Calculated properties

| compound | symmetry | theory | result |
|---|---|---|---|
| tetragonal Ag$_3$CuS$_2$ | #88 | r2SCAN+D4 | electron effective mass 0.46 m_e |
| IrCu2Al4 | Cmmm | r2SCAN | elastic Debye temperature 501.3 K |